[DFT (PBEsol)] Ga2NSb in P3m1: volume = 18.0 Å³/atom
[DFT (PBE)] Hf3TiNb2N6 in No. 12, uniaxial strain ε = +1.5% along [001]: calculated band gap = 0.00 eV